First-principles data

formula & space group & functional & remark & highest phonon wavenumber at q = 0 (without LO–TO splitting) [cm^-1] \\
\hline
trigonal Be$_{2}$MgN$_{2}$ & P$\bar{3}$m1 & r²SCAN & without LO-TO splitting & 812 \\
Zr2N2Se & P63/mmc & r²SCAN & without LO-TO splitting & 647 \\
tetragonal Hg$_{3}$SCNCl$_{2}$ & I4/mmm & r²SCAN & without LO-TO splitting & 2204 \\
InMoO4 & C2/m & r2SCAN+rVV10 & without LO-TO splitting & 822 \\
monoclinic CsClF$_{4}$ & C2/m & HSE & without LO-TO splitting & 536 \\
hexagonal TaCsB$_{2}$O$_{6}$ & P$\bar{6}$2m & r²SCAN & without LO-TO splitting & 1584 \\
orthorhombic PtK$_{2}$P$_{2}$ & Cmcm & r2SCAN+rVV10 & without LO-TO splitting & 504 \\
orthorhombic Lu$_{2}$KF$_{7}$ & Cmmm & r2SCAN+rVV10 & without LO-TO splitting & 548 \\
CdIr2Te4 & Fd-3m & r2SCAN+rVV10 & without LO-TO splitting & 201 \\
elpasolite InNaCs$_{2}$F$_{6}$ & - & HSE & without LO-TO splitting & 477 \\
Lu2AgCuTe4 & P3m1 & r2SCAN+rVV10 & without LO-TO splitting & 181 \\
tetragonal SiC$_{2}$N$_{4}$ & P$\bar{4}$ & r2SCAN+rVV10 & without LO-TO splitting & 2212 \\